Calculated properties

Crystal & Symmetry & Case & Functional & Result \\
\hline
strontium magnesium aluminum nitride SrMg2Al2N4 & Cm, monoclinic & - & HSE06 & calculated band gap 3.7 eV \\
strontium calcium ruthenium oxide Sr2CaRuO6 & P21/c, monoclinic & point defect Bi_Ru, 1 in 4 & PET-OMat-S (machine-learned potential) & substitution energy 0.9 eV \\
lanthanum yttrium sulfide LaY3S6 & P21/m, monoclinic & (010) face, 6.0 Å film & HSE06 & surface energy 0.9 J m⁻² \\
Sc3GeS2 & P-3m1, trigonal & - & HSE06 & formation energy per atom -1.7 eV per atom \\
Co3NiCu3 & I4mm & - & PBEsol & unit cell dimension a 2.480 Å; c-axis length 24.57 Å; ρ 9.368 g cm⁻³; mean NN distance 2.430 Å; shortest interatomic contact 2.378 Å \\
PbZrO3 (PZO) & Imma, orthorhombic & point defect Sc_Zr, 1 in 6 & HSE06 & calculated widest band gap in the vicinity of the Fermi level 3.013 eV; calculated highest occupied to lowest unoccupied eigenvalue gap 0.000 eV \\
La-Nb-Al compound LaNb2Al4 & I4/mmm, tetragonal & - & PBEsol+DMFT & highest long-lived on-site d-electron moment in the paramagnetic (PM) phase 0.144 μ_B; maximum instantaneous local moment of a d shell 1.766 μ_B; quasiparticle mass renormalization 1.071 \\
Mo-Co-Ni compound Mo2CoNi & I4/mmm, tetragonal & - & r2SCAN & density of states within about 0.4 eV of the Fermi energy 0.703 states/eV per atom; electron spin polarization in an energy window around E_F 24.29 %; maximum atom-resolved spin moment 1.318 μ_B \\